Gd1 Rh3 (P6₃/mmc, No. 194) by r2SCAN meta-GGA → 11 component of the elastic stiffness tensor in Voigt notation 273 GPa, 12 component of the elastic stiffness tensor in Voigt notation 152 GPa, 13 component of the elastic stiffness tensor in Voigt notation 111 GPa, 33 component of the elastic stiffness tensor in Voigt notation 302 GPa, 44 component of the elastic stiffness tensor in Voigt notation 56.4 GPa
Ba1 Ca3 Pt1 (Pm3̄m, No. 221) by r2SCAN meta-GGA → 11 component of the elastic stiffness tensor in Voigt notation 50.2 GPa, 12 component of the elastic stiffness tensor in Voigt notation 17.2 GPa, 44 component of the elastic stiffness tensor in Voigt notation 12.7 GPa
Ca2LaSbO6 (Pc) by r2SCAN meta-GGA → 44 component of the elastic stiffness tensor in Voigt notation 72.7 GPa, 55 component of the elastic stiffness tensor in Voigt notation 61.1 GPa, 66 component of the elastic stiffness tensor in Voigt notation 71.2 GPa, 15 component of the elastic stiffness tensor in Voigt notation -0.6 GPa, 25 component of the elastic stiffness tensor in Voigt notation -15.3 GPa, 35 component of the elastic stiffness tensor in Voigt notation 16.4 GPa
Co1 Ir1 Pt1 Ta1 (Pmmm, No. 47) by r2SCAN meta-GGA → 11 component of the elastic stiffness tensor in Voigt notation 403 GPa, 12 component of the elastic stiffness tensor in Voigt notation 205 GPa, 13 component of the elastic stiffness tensor in Voigt notation 205 GPa, 22 component of the elastic stiffness tensor in Voigt notation 471 GPa, 23 component of the elastic stiffness tensor in Voigt notation 188 GPa, 33 component of the elastic stiffness tensor in Voigt notation 413 GPa
CdSn₂F₆·6H₂O (P1̄, No. 2) by r2SCAN+rVV10 → 24 component of the elastic stiffness tensor in Voigt notation 0.7 GPa, 25 component of the elastic stiffness tensor in Voigt notation -0.2 GPa, 26 component of the elastic stiffness tensor in Voigt notation 1.1 GPa, 34 component of the elastic stiffness tensor in Voigt notation -5.3 GPa, 35 component of the elastic stiffness tensor in Voigt notation 0.2 GPa, 36 component of the elastic stiffness tensor in Voigt notation 1.0 GPa
ZnSeO₄·H₂O (C2/c, No. 15) by r2SCAN meta-GGA → 46 component of the elastic stiffness tensor in Voigt notation 5.3 GPa
Nb1 Rh5 Sc4 (P4/mmm, No. 123) by r2SCAN meta-GGA → 11 component of the elastic stiffness tensor in Voigt notation 216 GPa, 12 component of the elastic stiffness tensor in Voigt notation 100 GPa, 13 component of the elastic stiffness tensor in Voigt notation 144 GPa, 33 component of the elastic stiffness tensor in Voigt notation 200 GPa, 44 component of the elastic stiffness tensor in Voigt notation 60.2 GPa, 66 component of the elastic stiffness tensor in Voigt notation 54.8 GPa
beta-TeI (C2/m) by r2SCAN+rVV10 → 46 component of the elastic stiffness tensor in Voigt notation -1.3 GPa